Calculated properties

Crystal & Symmetry & Case & Functional & Remark & Result \\
\hline
HfZrO4 & Pc & vacancy of O next to a vacancy of O, polar orthorhombic phase, Hf and Zr in alternate (001) planes, charge -1, spin 1/2, on the O site with 2 Hf and 2 Zr at a mean 2.19 Å and the O site with 2 Hf and 2 Zr at a mean 2.19 Å, about C1 symmetry, nucleus: O with 2 Zr at 2.02 to 2.19 Å and 1 Hf at 2.09 Å, 3.6 Å from the atom with the most spin & HSE06 & this charge is never the stable one & isotropic ¹⁷O hyperfine constant A$_{iso}$ -8.29 MHz; ¹⁷O anisotropic HFCC A$_{aniso}$ (A∥ = A$_{iso}$ + 2A_aniso) -1.66 MHz; C$_{Q}$(¹⁷O) 1.68 MHz; electric field gradient asymmetry parameter 0.57; net spin within the atom's Voronoi cell 0.025 electrons; site-projected net spin of s character (PAW sphere) 0.001 electrons \\
hexagonal GeO$_{2}$ & - & H–vacancy defect pair (H$_{i}$–V$_{O}$), charge 0, spin 1/2, about C1 symmetry, nucleus: O with 2 Ge at 1.74 to 1.79 Å, 4.25 Å from the atom with the most spin & DD-PBE0 on HSE06 geometries & this charge is never the stable one & isotropic ¹⁷O hyperfine constant A$_{iso}$ -56.4 MHz; ¹⁷O anisotropic HFCC A$_{aniso}$ (A∥ = A$_{iso}$ + 2A_aniso) -11.3 MHz; C$_{Q}$(¹⁷O) -6.58 MHz; net spin within the atom's Voronoi cell 0.065 electrons \\
LaF$_{3}$(0001) facet & - & reaction La* + 3 F* + 3 Al(CH3)3(g) → La vacancy + La(CH3)3(g) + 3 AlF(CH3)2(g) at a top La atom (originally bonded to 9 F), 1.33 nm² supercell & ωB97M-V//r2SCAN+rVV10 & r2SCAN+rVV10 missed its lab check on which materials etch & overall reaction energy per atom removed 8.66 eV \\
an O vacancy with added 2 H near the interface of amorphous HfO2 on amorphous InGaZn4O7 & - & 1.0 Å into the amorphous HfO2 from interface 1 & HISS & one site in one model; a metastable level in HSE06; the same calculation in HSE06 missed its lab check & +1/0 CTL referenced to the VBM of amorphous InGaZn$_{4}$O$_{7}$ 1.71 eV \\
initially unpassivated, dimerized germanium (100) in the buckled p(2×2) structure, after adsorbing 15.6 fluorine atoms per nm² & - & removal of one surface atom as GeF4(g), 1.28 nm² supercell & HSE06//r2SCAN+rVV10 & not checked against measurements; a rebuilt layer, which a real surface needn't reach; an upper bound & E$_{removal}$ (easiest site found, any ligands from the surface) 0.82 eV \\
amorphous Si3N4 with 4.3 NH2 and 4.3 NH per nm² & - & reaction N-H* + Hf(NMe2)4 → N-Hf(NMe2)3* + HNMe2 (Hf(NMe2)4 = tetrakis(dimethylamido)hafnium), 1.16 nm² cell & HSE06-D3(BJ)//r2SCAN+rVV10 & r2SCAN+rVV10 missed its lab check on barriers; crowded by its periodic images; its edge-sharing tetrahedra may be unusually reactive; one patch of a glass that a learned potential made; the adsorbed molecule has a nearly broken bond; the slab has a lower form & activation barrier from the adsorbed state 0.41 eV \\
the reaction [RuCl2(CO)3]2(g) + 10 SiH3Cl(g) → Ru2Si3(s) + 7 SiCl2(g) + 6 CO(g) + 15 H2(g) & - & - & optB88-vdW//rev-vdW-DF2 & this method missed its lab check, putting depositions too far uphill & ΔE$_{el}$ for the reaction 9.52 eV; reaction free energy at 200 °C with each gas at 1 bar -2.24 eV; reaction free energy at 300 °C with each gas at 1 bar -4.43 eV; reaction free energy at 400 °C with each gas at 1 bar -6.62 eV \\
gas-phase dissociation FeCpH⁺ (rearranged) → FeCp⁺ + H & - & - & ωB97M-V//ωB97X-D3(BJ) & not checked against measurements & fragmentation energy at 0 K 2.13 eV \\
Ru$_{2}$Si & Pnma, orthorhombic & O interstitial & RPBE & not checked against measurements & relative formation energy of O (most stable site = 0) under extreme Ru-rich conditions, at which a native defect forms at no energy cost 0.00 eV; relative formation energy of O (most stable site = 0) under extreme Si-rich conditions, at which a native defect forms at no energy cost 0.23 eV; defect formation energy relative to the lowest-energy O site, with chemical potentials halfway between their extremes 0.00 eV \\
clean NiAl(110) with adsorbed GeCl$_{4}$ & - & undissociated, 1.08 molecules/nm² & r2SCAN+rVV10 & at best metastable, as a reacted form is lower in r2SCAN+rVV10 & net Bader charge of the adsorbate -0.06 e; adsorbate-induced work-function shift, Δφ -0.17 eV \\
MgF2(110) & - & reaction Mg* + 2 F* + HNMe2(g) → Mg vacancy + MgF(NMe2)(g) + HF(g) at a top Mg atom (originally bonded to 5 F), 1.58 nm² cell & HSE06-D3(BJ)//r2SCAN+rVV10 & r2SCAN+rVV10 missed its lab check on which materials etch & overall reaction energy per atom removed 7.33 eV \\
CdAg & Pm$\bar{3}$m, cubic & DFT-r2SCAN optimised crystal structure & r2SCAN + SOC & the lattice has imaginary phonons at 295 K in one or more functionals & ⟨v$_{F}$⟩ 16.0 ×10⁵ m/s \\
clean Mo(110) & - & reaction C5H9O* → C4H9* + CO* at a full inhibitor layer of pivalic acid (bound by tBuCOOH → C5H9O* + O* + ½ H2; 2.6 per nm²), surface cell area 1.54 nm² & transition-state theory on rev-vdW-DF2//r2SCAN+rVV10 & r2SCAN+rVV10 missed its lab check on layers' densities and losses & forward activation energy from the Arrhenius equation at 250 °C 1.63 eV; log10 of the forward reaction rate constant in s⁻¹, T = 250 °C -2.4; log10 of the forward rate per site in s⁻¹ at 250 °C, ignoring the reverse reaction -2.5 \\
wurtzite GaN & P63mc & interstitial Ni, charge +1, spin 1/2, about Cs symmetry, nucleus: Ga with 4 N at 1.90 to 2.04 Å and 1 Ni at 2.38 Å, 2.38 Å from the atom with the most spin & r2SCAN on HSE06 geometries & the isotropic part lacks core polarization; in a test radical the isotropic part was over 25% off the all-electron value & isotropic hyperfine parameter a(⁶⁹Ga) -15.7 MHz; b(⁶⁹Ga) (axial hf term, A∥ = a + 2b) 3.85 MHz \\
loss of one I atom from adsorbed Al(CH$_{2}$CHCH$_{2}$)I to the Al/Ir-terminated IrAl(110) surface, leaving Al(CH$_{2}$CHCH$_{2}$)* and I* & - & - & RPBE//rev-vdW-DF2 & this method puts whole depositions too far uphill & Δ$_{r}$E for separately adsorbed species 0.19 eV \\
In on Mo's site in free-standing monolayer 2H-MoTe2 & - & - & r2SCAN+rVV10 & - & q at E$_{F}$ = E$_{VBM}$ + E$_{g}$/2 0.00 e \\